Computed values

compound; space group; method; volume [Å³ per atom]
BaCaBiBr; R-3m; rev-vdW-DF2; 40.6